Simulation summary

YCr2CdO6 (Pm) by PBE+U => net magnetic moment 0.50 μB per atom
YGaN2 (No. 166) by optB88-vdW => lowest optical phonon at the zone centre (negative if imaginary) 91.35 cm⁻¹
Bi4S3Te3, sheet by PET-OMat-S+D3(BJ) (machine-learned potential) (remark: without LO-TO splitting) => highest zone-center phonon frequency 237 cm⁻¹
TaSi3C4 (No. 6) by PBEsol => mean distance from the Ta site to its 2 nearest neighbours 2.125 Å
Ti2IrPdSi4 (Pm) by PBEsol => density of states within about 0.2 eV of the Fermi level 0.445 states/eV per atom
InGaAl2P4 (No. 160) by PBEsol => volume 21.5 Å³ per atom
Ba2CuSe3 (No. 174) by PBE => net magnetic moment 0.15 μB per atom
Zr2VCN2 (No. 156) by r²SCAN+rVV10 (remark: doubtful: it includes the strain energy of another functional's geometry) => formation energy -1.48 eV per atom
Zn2InAlO5 (P63/mmc) by optB86b-vdW => calculated smallest direct gap 1.678 eV
alpha-lithium aluminate, +1% (0001) biaxial strain by PBE+D3(BJ) (remark: without LO-TO splitting) => highest zone-center phonon frequency 706 cm⁻¹
WTeMo2O12 (No. 107), +1% (001) biaxial strain by PBE => calculated smallest direct gap 0.921 eV
CsRbSn2Cl6 (No. 123), P = 4 GPa by PBEsol => volume 29.5 Å³ per atom